First-principles data

With DFT (LDA), we obtain for SrO2 (No. 139) (under 3 GPa) a mean electron mass of 0.55 electron masses.
With DFT-r2SCAN, we obtain for VFe5S8 (No. 6) (under 5 GPa) a density of states within about 0.4 eV of the Fermi level of 0.595 states/eV per atom.